Simulation summary

r2SCAN run on glassy InGaZnO4, Zn atom (bonded to 3 O; 3.46 Å from the defect) at an O vacancy (charge +2; the missing O was bonded to 2 Ga and 1 Zn; nearest metals Ga at 2.3 Å, Zn at 2.4 Å, Ga at 2.4 Å, Ga at 3.1 Å and In at 3.5 Å) (remark: such values missed their lab check; a learned potential made the glass) finished: ⁶⁷Zn NQCC (C_Q) = 50.8 MHz, electric field gradient asymmetry parameter = 0.24
ωB97X-D3(BJ) run on transition state for MoCl5 + HOSiH2OSiH2OH → Mo(OSiH2OSiH2OH)Cl4 + HCl in the gas phase, doublet path; second reactant: a molecular model of a pair of neighbouring silanols; surface modeled: silica finished: magnitude of ν_imag = 1017 cm⁻¹, sum of Hirshfeld charges on the atoms of the first reactant = 0.05 e, sum of atomic spin populations over the first reactant = 0.99